DFT results

- amorphous InGaZnO₄ cooled from the melt at 270 K/ps, In atom (with a share of the trapped electrons; neighbours O at 1.99, 2.20 and 2.21 Å; nearest metal Zn at 2.53 Å; 4.02 Å from the defect) at interstitial H (charge -1; as a hydroxyl; nearest metals Zn at 2.1 Å, Ga at 2.3 Å, Ga at 2.5 Å, In at 2.9 Å and In at 3.2 Å): r2SCAN ΔSCF (remark: not checked against measurements; a learned potential made the glass; metals trap two of the electrons, and in HSE06 such forms are almost never as stable as charge +1; includes a lasting rearrangement of the glass; without the cell's charged background, about 0.2 eV higher per unit of positive charge) core-level In 3d binding-energy shift (relative to its element's mean in the defect-free film) -0.06 eV